- AlInSe3 (space group Cmc21): r²SCAN+rVV10 elastic constant (C11) 97.6 GPa, elastic constant (C12) 18.5 GPa, elastic constant (C13) 26.8 GPa, elastic constant (C22) 35.8 GPa, elastic constant (C23) 10.7 GPa, elastic constant (C33) 107 GPa
- CoRhPt6 (space group P4/mmm): DFT-r2SCAN elastic constant (C11) 335 GPa, elastic constant (C12) 205 GPa, elastic constant (C13) 199 GPa, elastic constant (C33) 339 GPa, elastic constant (C44) 120 GPa, elastic constant (C66) 124 GPa
- Ti9C2N4 (space group P-3c1): DFT-r2SCAN elastic constant (C11) 382 GPa, elastic constant (C12) 179 GPa, elastic constant (C13) 130 GPa, elastic constant (C33) 432 GPa, elastic constant (C44) 134 GPa, elastic constant (C14) 7.3 GPa
- SnRb3Br6 (space group R-3): r²SCAN+rVV10 elastic constant (C15) -0.2 GPa
- VSbS3 (space group Pnma): r²SCAN+rVV10 elastic constant (C11) 60.6 GPa, elastic constant (C12) 33.0 GPa, elastic constant (C13) 23.4 GPa, elastic constant (C22) 134 GPa, elastic constant (C23) 23.7 GPa, elastic constant (C33) 53.3 GPa
- V(SO4)F (space group P-1): r²SCAN+U elastic constant (C24) 23.4 GPa, elastic constant (C25) 10.9 GPa, elastic constant (C26) 12.9 GPa, elastic constant (C34) -0.2 GPa, elastic constant (C35) -17.2 GPa, elastic constant (C36) 8.8 GPa
- Ba2In5P5 (space group Pnma): r²SCAN+rVV10 elastic constant (C11) 85.7 GPa, elastic constant (C12) 34.5 GPa, elastic constant (C13) 25.1 GPa, elastic constant (C22) 107 GPa, elastic constant (C23) 29.9 GPa, elastic constant (C33) 107 GPa
- Nb4MgS8 (space group P63/mmc): DFT-r2SCAN elastic constant (C11) 192 GPa, elastic constant (C12) 53.2 GPa, elastic constant (C13) 21.6 GPa, elastic constant (C33) 81.8 GPa, elastic constant (C44) 27.5 GPa
- VAlO4 (space group C2/m): DFT-r2SCAN elastic constant (C11) 318 GPa, elastic constant (C12) 146 GPa, elastic constant (C13) 103 GPa, elastic constant (C22) 398 GPa, elastic constant (C23) 100 GPa, elastic constant (C33) 226 GPa
- Ca8NiN2 (space group C2/m): DFT-r2SCAN elastic constant (C46) 4.1 GPa
- Sc4Si2C (space group C2/m): DFT-r2SCAN elastic constant (C46) 2.0 GPa
- Pt2Pd5 (space group C2/m): DFT-r2SCAN elastic constant (C11) 284 GPa, elastic constant (C12) 180 GPa, elastic constant (C13) 151 GPa, elastic constant (C22) 242 GPa, elastic constant (C23) 175 GPa, elastic constant (C33) 284 GPa
- ZnRh8 (space group I4/mmm): DFT-r2SCAN elastic constant (C11) 415 GPa, elastic constant (C12) 134 GPa, elastic constant (C13) 183 GPa, elastic constant (C33) 374 GPa, elastic constant (C44) 147 GPa, elastic constant (C66) 86.1 GPa
- Sr2SbCl (space group I41/amd): r²SCAN+rVV10 elastic constant (C11) 85.0 GPa, elastic constant (C12) 11.1 GPa, elastic constant (C13) 10.6 GPa, elastic constant (C33) 48.0 GPa, elastic constant (C44) 14.1 GPa, elastic constant (C66) 15.6 GPa
- Mg2La3Sb3O14 (space group R-3m): DFT-r2SCAN elastic constant (C11) 270 GPa, elastic constant (C12) 95.1 GPa, elastic constant (C13) 103 GPa, elastic constant (C33) 304 GPa, elastic constant (C44) 90.0 GPa, elastic constant (C14) 5.8 GPa
- Li5OsO6 (space group C2/m): DFT-r2SCAN elastic constant (C11) 193 GPa, elastic constant (C12) 53.2 GPa, elastic constant (C13) 32.0 GPa, elastic constant (C22) 196 GPa, elastic constant (C23) 39.2 GPa, elastic constant (C33) 216 GPa